gaseous Zr(NMe2), name: (dimethylamido)zirconium | binary-encounter-Bethe (BEB) theory on Hartree-Fock orbitals with an ωB97M-V threshold (remark: not checked against measurements; Hartree-Fock's electronic state may differ from DFT's; a ground state's spin is unsure) | total electron-impact ionization cross section at 8 eV: 1.43 Å² | total electron-impact ionization cross section at 10 eV: 2.82 Å² | total electron-impact ionization cross section at 12 eV: 4.14 Å² | total electron-impact ionization cross section at 15 eV: 5.78 Å² | total electron-impact ionization cross section at 20 eV: 8.36 Å² | total electron-impact ionization cross section at 30 eV: 11.6 Å²
gaseous TaBr4, name: tantalum tetrabromide | binary-encounter-Bethe (BEB) theory on Hartree-Fock orbitals with an ωB97M-V threshold (remark: not checked against measurements; Hartree-Fock's electronic state may differ from DFT's) | total electron-impact ionization cross section at 8 eV: 0.0755 Å² | total electron-impact ionization cross section at 10 eV: 0.330 Å² | total electron-impact ionization cross section at 12 eV: 0.687 Å² | total electron-impact ionization cross section at 15 eV: 3.34 Å² | total electron-impact ionization cross section at 20 eV: 8.53 Å² | total electron-impact ionization cross section at 30 eV: 14.5 Å²
gaseous AlMe(SiH3), name: methyl(silyl)aluminium | binary-encounter-Bethe (BEB) theory on Hartree-Fock orbitals with an ωB97M-V threshold (remark: not checked against measurements) | total electron-impact ionization cross section at 8 eV: 0.314 Å² | total electron-impact ionization cross section at 10 eV: 0.876 Å² | total electron-impact ionization cross section at 12 eV: 1.63 Å² | total electron-impact ionization cross section at 15 eV: 3.17 Å² | total electron-impact ionization cross section at 20 eV: 6.06 Å² | total electron-impact ionization cross section at 30 eV: 9.49 Å²
gaseous ZrCp(NMe2)3, name: (cyclopentadienyl)tris(dimethylamido)zirconium | binary-encounter-Bethe (BEB) theory on Hartree-Fock orbitals with an ωB97M-V threshold (remark: not checked against measurements; Hartree-Fock's electronic state may differ from DFT's) | total electron-impact ionization cross section at 8 eV: 0.216 Å² | total electron-impact ionization cross section at 10 eV: 1.20 Å² | total electron-impact ionization cross section at 12 eV: 2.90 Å² | total electron-impact ionization cross section at 15 eV: 6.13 Å² | total electron-impact ionization cross section at 20 eV: 14.0 Å² | total electron-impact ionization cross section at 30 eV: 25.9 Å²
gaseous SiH2(OMe), name: dihydrido(methoxo)silicon | binary-encounter-Bethe (BEB) theory on Hartree-Fock orbitals with an ωB97M-V threshold (remark: not checked against measurements) | total electron-impact ionization cross section at 8 eV: 0.00723 Å² | total electron-impact ionization cross section at 10 eV: 0.315 Å² | total electron-impact ionization cross section at 12 eV: 0.593 Å² | total electron-impact ionization cross section at 15 eV: 1.31 Å² | total electron-impact ionization cross section at 20 eV: 2.92 Å² | total electron-impact ionization cross section at 30 eV: 5.53 Å²
gaseous Ag(PH3), name: (phosphine)silver | binary-encounter-Bethe (BEB) theory on Hartree-Fock orbitals with an ωB97M-V threshold (remark: not checked against measurements; Hartree-Fock's electronic state may differ from DFT's) | total electron-impact ionization cross section at 8 eV: 1.14 Å² | total electron-impact ionization cross section at 10 eV: 1.90 Å² | total electron-impact ionization cross section at 12 eV: 2.49 Å² | total electron-impact ionization cross section at 15 eV: 3.44 Å² | total electron-impact ionization cross section at 20 eV: 5.51 Å² | total electron-impact ionization cross section at 30 eV: 8.12 Å²
gaseous Mo(CO)(PMe3), name: carbonyl(trimethylphosphine)molybdenum | binary-encounter-Bethe (BEB) theory on Hartree-Fock orbitals with an ωB97M-V threshold (remark: not checked against measurements; Hartree-Fock's electronic state may differ from DFT's) | total electron-impact ionization cross section at 8 eV: 0.673 Å² | total electron-impact ionization cross section at 10 eV: 1.79 Å² | total electron-impact ionization cross section at 12 eV: 3.04 Å² | total electron-impact ionization cross section at 15 eV: 5.22 Å² | total electron-impact ionization cross section at 20 eV: 9.81 Å² | total electron-impact ionization cross section at 30 eV: 16.2 Å²
gaseous Nb(NtBu)(NEt2), name: (tert-butylimido)(diethylamido)niobium | binary-encounter-Bethe (BEB) theory on Hartree-Fock orbitals with an ωB97M-V threshold (remark: not checked against measurements; Hartree-Fock's electronic state may differ from DFT's; a ground state's spin is unsure) | total electron-impact ionization cross section at 8 eV: 0.504 Å² | total electron-impact ionization cross section at 10 eV: 1.30 Å² | total electron-impact ionization cross section at 12 eV: 2.53 Å² | total electron-impact ionization cross section at 15 eV: 5.31 Å² | total electron-impact ionization cross section at 20 eV: 11.9 Å² | total electron-impact ionization cross section at 30 eV: 21.4 Å²
gaseous MoCpCl2, name: dichloro(cyclopentadienyl)molybdenum | binary-encounter-Bethe (BEB) theory on Hartree-Fock orbitals with an ωB97M-V threshold (remark: not checked against measurements; Hartree-Fock's electronic state may differ from DFT's) | total electron-impact ionization cross section at 8 eV: 0.0312 Å² | total electron-impact ionization cross section at 10 eV: 0.238 Å² | total electron-impact ionization cross section at 12 eV: 0.960 Å² | total electron-impact ionization cross section at 15 eV: 3.50 Å² | total electron-impact ionization cross section at 20 eV: 8.03 Å² | total electron-impact ionization cross section at 30 eV: 14.4 Å²
gaseous Ni(OMe), name: methoxonickel | binary-encounter-Bethe (BEB) theory on Hartree-Fock orbitals with an ωB97M-V threshold (remark: not checked against measurements; Hartree-Fock's electronic state may differ from DFT's) | total electron-impact ionization cross section at 8 eV: 0.00176 Å² | total electron-impact ionization cross section at 10 eV: 0.346 Å² | total electron-impact ionization cross section at 12 eV: 0.793 Å² | total electron-impact ionization cross section at 15 eV: 1.59 Å² | total electron-impact ionization cross section at 20 eV: 3.02 Å² | total electron-impact ionization cross section at 30 eV: 5.18 Å²
gaseous [Al(NMe2)3]2, name: tris(dimethylamido)aluminium dimer | binary-encounter-Bethe (BEB) theory on Hartree-Fock orbitals with an ωB97M-V threshold (remark: not checked against measurements) | total electron-impact ionization cross section at 8 eV: 0.143 Å² | total electron-impact ionization cross section at 10 eV: 1.11 Å² | total electron-impact ionization cross section at 12 eV: 2.59 Å² | total electron-impact ionization cross section at 15 eV: 6.43 Å² | total electron-impact ionization cross section at 20 eV: 16.9 Å² | total electron-impact ionization cross section at 30 eV: 33.3 Å²
gaseous TaH2, name: tantalum dihydride | binary-encounter-Bethe (BEB) theory on Hartree-Fock orbitals with an ωB97M-V threshold (remark: not checked against measurements; Hartree-Fock's electronic state may differ from DFT's; a ground state's spin is unsure) | total electron-impact ionization cross section at 8 eV: 0.0790 Å² | total electron-impact ionization cross section at 10 eV: 0.596 Å² | total electron-impact ionization cross section at 12 eV: 1.35 Å² | total electron-impact ionization cross section at 15 eV: 2.79 Å² | total electron-impact ionization cross section at 20 eV: 4.59 Å² | total electron-impact ionization cross section at 30 eV: 6.38 Å²
gaseous Co2(CO)8, name: dicobalt octacarbonyl | binary-encounter-Bethe (BEB) theory on Hartree-Fock orbitals with an ωB97M-V threshold (remark: not checked against measurements; its ionization threshold is unsure; Hartree-Fock's electronic state may differ from DFT's) | total electron-impact ionization cross section at 8 eV: 0.0613 Å² | total electron-impact ionization cross section at 10 eV: 0.395 Å² | total electron-impact ionization cross section at 12 eV: 0.811 Å² | total electron-impact ionization cross section at 15 eV: 1.64 Å² | total electron-impact ionization cross section at 20 eV: 4.19 Å² | total electron-impact ionization cross section at 30 eV: 11.7 Å²
gaseous HfEtCl, name: chloro(ethyl)hafnium | binary-encounter-Bethe (BEB) theory on Hartree-Fock orbitals with an ωB97M-V threshold (remark: not checked against measurements; Hartree-Fock's electronic state may differ from DFT's; the spin-orbit correction may lower a closed shell slightly too much) | total electron-impact ionization cross section at 8 eV: 0.310 Å² | total electron-impact ionization cross section at 10 eV: 1.12 Å² | total electron-impact ionization cross section at 12 eV: 1.99 Å² | total electron-impact ionization cross section at 15 eV: 3.71 Å² | total electron-impact ionization cross section at 20 eV: 6.94 Å² | total electron-impact ionization cross section at 30 eV: 10.9 Å²
gaseous SiCl, name: chlorosilylidyne radical | binary-encounter-Bethe (BEB) theory on Hartree-Fock orbitals with an ωB97M-V threshold (remark: not checked against measurements) | total electron-impact ionization cross section at 8 eV: 0.173 Å² | total electron-impact ionization cross section at 10 eV: 0.623 Å² | total electron-impact ionization cross section at 12 eV: 1.06 Å² | total electron-impact ionization cross section at 15 eV: 2.13 Å² | total electron-impact ionization cross section at 20 eV: 3.89 Å² | total electron-impact ionization cross section at 30 eV: 5.93 Å²
gaseous AlMe(NCO), name: (isocyanato)(methyl)aluminium | binary-encounter-Bethe (BEB) theory on Hartree-Fock orbitals with an ωB97M-V threshold (remark: not checked against measurements) | total electron-impact ionization cross section at 8 eV: 0.0707 Å² | total electron-impact ionization cross section at 10 eV: 0.438 Å² | total electron-impact ionization cross section at 12 eV: 0.758 Å² | total electron-impact ionization cross section at 15 eV: 1.72 Å² | total electron-impact ionization cross section at 20 eV: 3.76 Å² | total electron-impact ionization cross section at 30 eV: 6.87 Å²